Simulation summary

HSE06 predicts that K<sub>10</sub>PdPtAg<sub>2</sub>O<sub>4</sub> in I4/mmm, #139 (remark: doubtful: it includes the strain energy of another functional's geometry) has a formation energy referenced to the P4/mmm phases of K<sub>5</sub>PtAgO<sub>2</sub> and K<sub>5</sub>PdAgO<sub>2</sub> of 0.180 meV atom⁻¹. r²SCAN+SOC predicts that a (110)-oriented surface of MnAgAl<sub>2</sub> in P4/mmm, #123 (t<sub>film</sub> = 3.9 Å) (remark: doubtful) has a density of states N(E) averaged over approximately E<sub>F</sub> ± 0.2 eV of 0.572 states/eV per atom. r2SCAN predicts that arsenic incorporated on the tin sublattice (As<sub>Sn</sub>) in K<sub>2</sub>NbSnO<sub>6</sub> in Fm-3m, #225 (1 out of 4) has a ΔE<sub>sub</sub> of 0.58 eV. PET-OMat-S (machine-learned potential) predicts that europium incorporated on the strontium sublattice (Eu<sub>Sr</sub>) (next to 12 Al, 1 Ca and 3 Sr) in Sr<sub>3</sub>CaAl<sub>8</sub> in Cm, #8 (1 out of 9) has a ΔE<sub>sub</sub> of -0.46 eV.